Calculated properties

crystal  space group  system  theory  min. optical phonon freq. at Γ (imag. as negative) [cm^-1]
CdAlSiN3  P21  -3% biaxial strain in the (100) plane  PBEsol  114.5